Computed values

| Formula | System | Functional | Remark | Result |
|---|---|---|---|---|
| slab model of the orthorhombic Pca21 HfO₂ (011) surface (free-standing, 12 cation layers) | polar axis c, 1×2 cell, with 1 × (O²⁻ added on the positive face and O²⁻ taken off on the negative face) per 74 Å² cell | r²SCAN+rVV10 | not checked against measurements | mean bond length in cation layer 1 (counted from the polarization's positive face) 2.068 Å; mean bond length in cation layer 2 (counted from the polarization's positive face) 2.143 Å; mean bond length in cation layer 3 (counted from the polarization's positive face) 2.143 Å; mean bond length in cation layer 4 (counted from the polarization's positive face) 2.135 Å; mean bond length in cation layer 5 (counted from the polarization's positive face) 2.131 Å; mean bond length in cation layer 6 (counted from the polarization's positive face) 2.131 Å |
| free-standing (10-10) film of 4 cation layers cut from hexagonal (P-3m1) La2O3 | indexed on a 3.9 × 3.9 × 6.1 Å cell, bare | r²SCAN+rVV10 | not checked against measurements; it may have no barrier to the lower form; only metastable | mean bond length in cation layer 1 (counted from the face with the higher vacuum level) 2.383 Å; mean bond length in cation layer 2 (counted from the face with the higher vacuum level) 2.441 Å; mean bond length in cation layer 3 (counted from the face with the higher vacuum level) 2.441 Å; mean bond length in cation layer 4 (counted from the face with the higher vacuum level) 2.383 Å |
| freestanding (0001)-oriented film of wurtzite GaN (P63mc, 2 cation layers thick) | bare, faces named by its polarization as cut | r²SCAN+rVV10 | not checked against measurements; the film left that phase as it relaxed, and what it became depends on the search | mean bond length in cation layer 1 (counted from the polarization's positive face) 1.841 Å; mean bond length in cation layer 2 (counted from the polarization's positive face) 1.842 Å |
| a free-standing (100) film of 6 cation layers cut from polar orthorhombic (Pca21) Hf0.5Zr0.5O2 | polar axis c, Hf and Zr in alternate planes, in-plane lattice relaxed, with areas as cut, bare, faces named by its polarization as cut | r²SCAN+rVV10 | not checked against measurements; the film left that phase as it relaxed, and what it became depends on the search | mean bond length in cation layer 1 (counted from the polarization's positive face) 2.068 Å; mean bond length in cation layer 2 (counted from the polarization's positive face) 2.119 Å; mean bond length in cation layer 3 (counted from the polarization's positive face) 2.132 Å; mean bond length in cation layer 4 (counted from the polarization's positive face) 2.132 Å; mean bond length in cation layer 5 (counted from the polarization's positive face) 2.119 Å; mean bond length in cation layer 6 (counted from the polarization's positive face) 2.068 Å |
| slab model of the orthorhombic Pca21 ZrO₂ (111) surface (free-standing, 5 cation layers) | polar axis c, with 1 × (O replaced by 2 Cl) on each face per 46 Å² cell | r²SCAN+rVV10 | not checked against measurements; it may have no barrier to the lower form; only metastable | mean bond length in cation layer 1 (counted from the polarization's positive face) 2.159 Å; mean bond length in cation layer 2 (counted from the polarization's positive face) 2.133 Å; mean bond length in cation layer 3 (counted from the polarization's positive face) 2.134 Å; mean bond length in cation layer 4 (counted from the polarization's positive face) 2.130 Å; mean bond length in cation layer 5 (counted from the polarization's positive face) 2.171 Å |
| freestanding (110)-oriented rutile TiO₂ (P42/mnm) film 8 cation layers thick | bare | r²SCAN+rVV10 | not checked against measurements | mean bond length in cation layer 1 (counted from the surface, mean of both faces) 1.916 Å; mean bond length in cation layer 2 (counted from the surface, mean of both faces) 1.942 Å; mean bond length in cation layer 3 (counted from the surface, mean of both faces) 1.948 Å; mean bond length in cation layer 4 (counted from the surface, mean of both faces) 1.950 Å |
| a free-standing (10-10) film of 12 cation layers cut from α (corundum, R-3c) Al2O3 | indexed on a 4.8 × 4.8 × 13.0 Å cell, in-plane lattice relaxed, with areas as cut, bare | r²SCAN+rVV10 | not checked against measurements | mean bond length in cation layer 1 (counted from the surface, mean of both faces) 1.801 Å; mean bond length in cation layer 2 (counted from the surface, mean of both faces) 1.873 Å; mean bond length in cation layer 3 (counted from the surface, mean of both faces) 1.882 Å; mean bond length in cation layer 4 (counted from the surface, mean of both faces) 1.888 Å; mean bond length in cation layer 5 (counted from the surface, mean of both faces) 1.893 Å; mean bond length in cation layer 6 (counted from the surface, mean of both faces) 1.891 Å |
| freestanding (10-10)-oriented film of wurtzite AlN (P63mc, 7 cation layers thick) | bare | r²SCAN+rVV10 | not checked against measurements | mean bond length in cation layer 1 (counted from the surface, mean of both faces) 1.840 Å; mean bond length in cation layer 2 (counted from the surface, mean of both faces) 1.888 Å; mean bond length in cation layer 3 (counted from the surface, mean of both faces) 1.888 Å; mean bond length in cation layer 4 (counted from the surface, mean of both faces) 1.888 Å |
| C2/m β-Ga₂O₃ as a free-standing (-201) film of 8 cation layers | indexed on a 12.2 × 3.0 × 5.8 Å cell, bare | r²SCAN+rVV10 | not checked against measurements | mean bond length in cation layer 1 (counted from the surface, mean of both faces) 1.915 Å; mean bond length in cation layer 2 (counted from the surface, mean of both faces) 1.926 Å; mean bond length in cation layer 3 (counted from the surface, mean of both faces) 1.930 Å; mean bond length in cation layer 4 (counted from the surface, mean of both faces) 1.930 Å |
| a free-standing (10-10) film of 3 cation layers cut from wurtzite (P63mc) ZnO | bare | r²SCAN+rVV10 | not checked against measurements | mean bond length in cation layer 1 (counted from the surface, mean of both faces) 1.921 Å; mean bond length in cation layer 2 (counted from the surface, mean of both faces) 1.967 Å |